Formula  Space group  Functional  Remark  Result
CaFeVO5  C2/c  a study of an altermagnet's splitting in HSE06 (with r2SCAN+U's k-mesh correction)  from a coarse k-mesh  HSE06 mean altermagnetic band splitting 0.029 eV
BiMnO3  C2/c, #15  r2SCAN+U  -  formation energy per atom -1.69 eV/atom